Computed values

Crystal & Symmetry & System & Theory & Remark & Calculated band gap reduction [eV] & Valence band maximum relative to that of the perfect crystal [eV] & ΔEc relative to the perfect crystal (positive = higher in energy) [eV] \\
\hline
SiC & F-43m & intrinsic stacking fault on (111), under 3% compressive strain along the plane's normal, counting the work against that constant stress, repeated every 49 Å & TASK on r2SCAN geometries & not checked against measurements; a shift away from the gap comes only from the repetition; not converged with the faults' spacing & 0.016 & 0.027 & 0.011 \\
AlAs & #216 & intrinsic-type stacking fault on the (111) plane, 2% in-plane biaxial compression, periodic images 46 Å apart & HSE06 on r2SCAN geometries & not checked against measurements; a shift away from the gap comes only from the repetition & -0.015 & 0.026 & 0.040 \\
AsB & #216 & intrinsic-type stacking fault on the (111) plane, compressed by 3% perpendicular to the plane, with the work term for that constant stress included, periodic images 46 Å apart & HSE06 on r2SCAN geometries & not checked against measurements; a shift away from the gap comes only from the repetition & -0.032 & -0.020 & 0.012 \\